Calculated properties

Mo2OsTa6 (C2/m, monoclinic) by r2SCAN -> mean interband ε2 from 800 to 2500 nm 31
Ca4SiSb (P4/mmm) by r2SCAN -> mean interband ε2 from 800 to 2500 nm 0.80
Au2BaBi4 (P4_2/mnm, tetragonal) by r2SCAN+rVV10 -> mean interband ε2 from 800 to 2500 nm 31
La2N2Sb3Y4 (I4/mmm, tetragonal) by r2SCAN+rVV10 -> mean interband ε2 from 800 to 2500 nm 12
Hf3RuZn2 (P4/mmm) by r2SCAN -> mean interband ε2 from 800 to 2500 nm 31
MnSiTb (P4/nmm, tetragonal) by r2SCAN -> mean interband ε2 from 800 to 2500 nm 24
AsCoNSr2 (P4/mmm, tetragonal) by r2SCAN -> mean interband ε2 from 800 to 2500 nm 4.8
Ge2Ho2Os (C2/m, monoclinic) by r2SCAN -> mean interband ε2 from 800 to 2500 nm 23
Nb2Pd9Sc (I4/mmm, tetragonal) by r2SCAN -> mean interband ε2 from 800 to 2500 nm 27
AgCaSn (P-6m2, hexagonal) by r2SCAN -> mean interband ε2 from 800 to 2500 nm 17
ScCoAl (P-62m) by r2SCAN -> mean interband ε2 from 800 to 2500 nm 50
Nb2Ni2Pd (P4/mbm) by r2SCAN -> mean interband ε2 from 800 to 2500 nm 37
Ni2SbSnTi2 (I-42d, tetragonal) by r2SCAN -> mean interband ε2 from 800 to 2500 nm 3.8
GaLa2Rh4Sn3 (P-4m2, tetragonal) by r2SCAN -> mean interband ε2 from 800 to 2500 nm 36
Hf2Rh2Sn (P4/mbm, tetragonal) by r2SCAN -> mean interband ε2 from 800 to 2500 nm 45
Ag2Au4Pt (C2/m, monoclinic) by r2SCAN -> mean interband ε2 from 800 to 2500 nm 33